Task: estimate the ωB97M-V/SMD//B3LYP-D4 with no outer waters result for aqueous [TaO(C2H4NO2)2(OH)(H2O)] (distorted pentagonal bipyramidal, singlet, ligand bound by 2 amine N and 2 carboxyl O; ligand, in any protonation state: glycinate).
Answer: lowest Wiberg bond order from Ta to the ligand's carboxyl O 0.48, highest Wiberg bond order from Ta to the ligand's carboxyl O 0.50, Wiberg bond order from Ta to the ligand's amine N 0.41, Wiberg bond order from Ta to oxo 1.76, Wiberg bond order from Ta to hydroxide 0.75 and Wiberg bond order from Ta to water 0.23

Task: estimate the ωB97M-V/SMD//B3LYP-D4 with no outer waters result for [Ta(C7H3NO4)(OH)3(H2O)] dissolved in water (pentagonal bipyramidal, singlet, ligand bound by 2 carboxyl O and 1 ring N; ligand, in any protonation state: dipicolinate).
Answer: lowest Wiberg bond order from Ta to the ligand's carboxyl O 0.44, highest Wiberg bond order from Ta to the ligand's carboxyl O 0.54, Wiberg bond order from Ta to the ligand's ring N 0.42, lowest Wiberg bond order from Ta to hydroxide 0.87, highest Wiberg bond order from Ta to hydroxide 0.91 and Wiberg bond order from Ta to water 0.36